amorphous In-Ga-Zn oxide (In:Ga:Zn = 1:4:1), O atom (bonded to 3 Ga; 2.69 Å from the defect) at an O vacancy (charge +2; the missing O was bonded to 1 In, 1 Ga and 1 Zn; nearest metals Ga at 2.4 Å, Zn at 2.6 Å, In at 2.6 Å, Ga at 2.8 Å and Ga at 2.9 Å) by HSE06 on r2SCAN geometries (remark: such values missed their lab check; a learned potential made the glass) => ¹⁷O NMR quadrupolar coupling parameter C_Q 7.04 MHz
Ga-Zn-O in the amorphous phase (Ga:Zn at. ratio 5:1), O atom (bonded to 3 Ga; 3.25 Å from the defect) at interstitial H (charge -1; as a hydroxyl; nearest metals Ga at 2.5 Å, Ga at 2.8 Å, Ga at 2.8 Å, Ga at 2.8 Å and Zn at 3.2 Å) by DFT-r2SCAN (remark: such values missed their lab check; a learned potential made the glass; metals trap two of the electrons) => ¹⁷O NMR quadrupolar coupling parameter C_Q 6.03 MHz, electric-field-gradient (EFG) asymmetry η 0.33
In-Ga-O in the amorphous phase (In:Ga at. ratio 1:2), O atom (bonded to 4 In; to 3 In without the defect; 3.74 Å from the defect) at an O vacancy holding one H (charge -1; as H on metal; the missing O was bonded to 1 In and 3 Ga; nearest metals Ga at 1.4 Å, Ga at 2.0 Å, Ga at 2.3 Å, In at 3.1 Å and Ga at 3.3 Å) by DFT-r2SCAN (remark: such values missed their lab check; a learned potential made the glass; metals trap two of the electrons, and in HSE06 such forms are almost never as stable as charge +1) => ¹⁷O NMR quadrupolar coupling parameter C_Q -3.81 MHz, electric-field-gradient (EFG) asymmetry η 0.54
Ga2O3 in the amorphous phase, O atom (bonded to 3 Ga; 3.68 Å from the defect) at an O vacancy (charge +2; the missing O was bonded to 3 Ga; nearest metals Ga at 1.4 Å, Ga at 2.0 Å, Ga at 2.3 Å, Ga at 2.7 Å and Ga at 3.3 Å) by HSE06 on r2SCAN geometries (remark: such values missed their lab check; a learned potential made the glass) => ¹⁷O NMR quadrupolar coupling parameter C_Q 5.78 MHz
amorphous multicomponent oxide with In, Ga and Zn cations in a mole ratio of 1:3:6, O atom (bonded to 1 In, 1 Ga and 2 Zn; 2.89 Å from the defect) at interstitial H (charge -1; as a hydroxyl; nearest metals Zn at 2.3 Å, Zn at 2.3 Å, Zn at 2.6 Å, Zn at 2.7 Å and In at 2.8 Å) by LAK on r2SCAN geometries (remark: such values missed their lab check; a learned potential made the glass; metals trap two of the electrons, and in HSE06 such forms are almost never as stable as charge +1) => ¹⁷O NMR quadrupolar coupling parameter C_Q 3.89 MHz
In-Zn-O in the amorphous phase (In:Zn at. ratio 2:1), O atom (bonded to 4 In; 3.50 Å from the defect) at interstitial H (charge -1; as H on metal; nearest metals In at 1.9 Å, In at 2.0 Å, Zn at 2.5 Å, Zn at 2.8 Å and In at 3.0 Å) by HSE06 on r2SCAN geometries (remark: such values missed their lab check; a learned potential made the glass; usually not the lowest form at this charge) => ¹⁷O NMR quadrupolar coupling parameter C_Q 1.39 MHz
In-Ga-O in the amorphous phase (In:Ga at. ratio 2:1), O atom (bonded to 1 In and 2 Ga at 1.85 to 2.08 Å), sample 5, generated by quenching, no defect introduced by DFT-r2SCAN (remark: such values missed their lab check; a learned potential made the glass) => ¹⁷O NMR quadrupolar coupling parameter C_Q 4.39 MHz, electric-field-gradient (EFG) asymmetry η 0.51
amorphous InGaZnO4 with a low mass density of 5.24 g cm⁻³, O atom (bonded to 2 Ga and 1 Zn; 2.50 Å from the defect) at an O vacancy with one H 3.1 Å away (charge -1; as H on metal; the missing O was bonded to 1 In, 2 Ga and 1 Zn; the metals nearest to the vacant site are Zn at 1.6 Å, In at 2.0 Å, Ga at 2.3 Å, In at 3.2 Å and Ga at 3.4 Å) by DFT-r2SCAN (remark: such values missed their lab check; a learned potential made the glass; it may ionize in a larger cell; metals trap two of the electrons, and in HSE06 such forms are almost never as stable as charge +1) => ¹⁷O NMR quadrupolar coupling parameter C_Q 5.97 MHz, electric-field-gradient (EFG) asymmetry η 0.69
amorphous In-Zn oxide (In:Zn = 1:2), O atom (bonded to 2 In and 1 Zn; 1.52 Å from the defect) at interstitial H (charge -1; as a hydroxyl; nearest metals Zn at 2.3 Å, Zn at 2.5 Å, In at 2.6 Å, In at 2.6 Å and In at 2.8 Å) by HSE06 on r2SCAN geometries (remark: such values missed their lab check; a learned potential made the glass; it may ionize in a larger cell; metals trap two of the electrons, and in HSE06 such forms are almost never as stable as charge +1; includes a lasting rearrangement of the glass) => ¹⁷O NMR quadrupolar coupling parameter C_Q 3.30 MHz
amorphous In-Ga oxide (In:Ga = 1:5), O atom (bonded to 3 Ga; 2.65 Å from the defect) at interstitial H (charge -1; as H on metal; nearest metals Ga at 1.6 Å, Ga at 2.1 Å, In at 2.9 Å, Ga at 3.0 Å and Ga at 3.0 Å) by LAK on r2SCAN geometries (remark: such values missed their lab check; a learned potential made the glass; usually not the lowest form at this charge) => ¹⁷O NMR quadrupolar coupling parameter C_Q 4.88 MHz
In-Zn-O in the amorphous phase (In:Zn at. ratio 5:1), O atom (bonded to 3 In and 1 Zn; 3.48 Å from the defect) at interstitial H (charge -1; as a hydroxyl; nearest metals Zn at 2.4 Å, Zn at 2.4 Å, Zn at 2.5 Å, In at 2.5 Å and In at 3.1 Å) by DFT-r2SCAN (remark: such values missed their lab check; a learned potential made the glass; metals trap two of the electrons, and in HSE06 such forms are almost never as stable as charge +1; includes a lasting rearrangement of the glass) => ¹⁷O NMR quadrupolar coupling parameter C_Q 2.33 MHz, electric-field-gradient (EFG) asymmetry η 0.35
Ga-Zn-O in the amorphous phase (Ga:Zn at. ratio 1:1), O atom (bonded to 2 Ga and 1 Zn; to 2 Ga and 2 Zn without the defect; 1.81 Å from the defect) at interstitial H (charge -1; as a hydroxyl; nearest metals Zn at 2.3 Å, Zn at 2.4 Å, Ga at 2.6 Å, Zn at 2.9 Å and Ga at 2.9 Å) by HSE06 on r2SCAN geometries (remark: such values missed their lab check; a learned potential made the glass; metals trap two of the electrons; includes a lasting rearrangement of the glass) => ¹⁷O NMR quadrupolar coupling parameter C_Q -4.58 MHz
In-Ga-O in the amorphous phase (In:Ga at. ratio 1:1), O atom (bonded to 3 In; 2.61 Å from the defect) at an O vacancy with one H 3.7 Å away (charge -1; as H on metal; the missing O was bonded to 1 In and 2 Ga; the metals nearest to the vacant site are In at 1.5 Å, In at 2.0 Å, In at 2.4 Å, In at 3.3 Å and Ga at 3.3 Å) by DFT-r2SCAN (remark: such values missed their lab check; a learned potential made the glass; it may ionize in a larger cell; metals trap two of the electrons, and in HSE06 such forms are almost never as stable as charge +1) => ¹⁷O NMR quadrupolar coupling parameter C_Q 5.20 MHz, electric-field-gradient (EFG) asymmetry η 0.13
Ga-Zn-O in the amorphous phase (Ga:Zn at. ratio 2:1), O atom (bonded to 2 Ga and 1 Zn at 1.81 to 2.03 Å), sample 7, generated by quenching, no defect introduced by DFT-r2SCAN (remark: such values missed their lab check; a learned potential made the glass) => ¹⁷O NMR quadrupolar coupling parameter C_Q -4.40 MHz, electric-field-gradient (EFG) asymmetry η 0.74
amorphous multicomponent oxide with In, Ga and Zn cations in a mole ratio of 1:2:1, O atom (of a hydroxyl; neighbours Ga at 1.84 Å (which has 4 O), In at 2.11 Å (6 O); H at 1.002 Å; 1.0 Å from the defect) at an O vacancy holding two H (charge +2; as one H on metal and a hydroxyl; the missing O was bonded to 1 In, 1 Ga and 1 Zn; nearest metals Zn at 1.9 Å, Ga at 2.1 Å, In at 2.9 Å, Ga at 3.3 Å and Ga at 3.3 Å) by DFT-r2SCAN (remark: such values missed their lab check; a learned potential made the glass; the sign means little, as η is near 1) => ¹⁷O NMR quadrupolar coupling parameter C_Q 5.54 MHz, electric-field-gradient (EFG) asymmetry η 0.85
In-Ga-O in the amorphous phase (In:Ga at. ratio 3:1), O atom (bonded to 3 In and 1 Ga; 3.50 Å from the defect) at an O vacancy (charge +2; the missing O was bonded to 2 In and 1 Ga; nearest metals Ga at 2.3 Å, In at 2.5 Å, In at 2.5 Å, Ga at 2.6 Å and In at 2.9 Å) by DFT-r2SCAN (remark: such values missed their lab check; a learned potential made the glass) => ¹⁷O NMR quadrupolar coupling parameter C_Q 5.05 MHz, electric-field-gradient (EFG) asymmetry η 0.57
amorphous multicomponent oxide with In, Ga and Zn cations in a mole ratio of 10:1:1, O atom (bonded to 2 In and 1 Ga; 2.75 Å from the defect) at interstitial H (charge +1; as a hydroxyl; nearest metals Zn at 2.5 Å, In at 2.7 Å, In at 2.8 Å, In at 2.8 Å and In at 3.4 Å) by LAK on r2SCAN geometries (remark: such values missed their lab check; a learned potential made the glass) => ¹⁷O NMR quadrupolar coupling parameter C_Q 4.45 MHz
amorphous multicomponent oxide with In, Ga and Zn cations in a mole ratio of 3:1:1, O atom (bonded to 3 In and 1 Zn; 3.13 Å from the defect) at an O vacancy with one H 2.9 Å away (charge -1; as H on metal; the missing O was bonded to 2 In, 1 Ga and 1 Zn; the metals nearest to the vacant site are In at 1.4 Å, Ga at 1.7 Å, In at 2.5 Å, Zn at 2.5 Å and In at 3.6 Å) by LAK on r2SCAN geometries (remark: such values missed their lab check; a learned potential made the glass; metals trap two of the electrons, and in HSE06 such forms are almost never as stable as charge +1) => ¹⁷O NMR quadrupolar coupling parameter C_Q 2.37 MHz
In2O3 in the amorphous phase, O atom (bonded to 3 In; 3.49 Å from the defect) at interstitial H (charge -1; as H on metal; nearest metals In at 1.9 Å, In at 2.8 Å, In at 2.8 Å, In at 3.1 Å and In at 3.5 Å) by HSE06 on r2SCAN geometries (remark: such values missed their lab check; a learned potential made the glass; usually not the lowest form at this charge) => ¹⁷O NMR quadrupolar coupling parameter C_Q 5.79 MHz